{"compound": "reaction Ru(EtCp)2* → Ru(EtCp)* + (EtCp)* on Ru(0001) precovered with 10.1 H per nm²", "system": "surface cell area 1.59 nm²", "method": "rev-vdW-DF2", "remark": "this method missed its lab check on clean surfaces' barriers; the search may have missed a lower arrangement of the layer; DFT didn't follow the whole path", "forward barrier Ea,fwd, referenced to the adsorbed reactant [eV]": 1.49}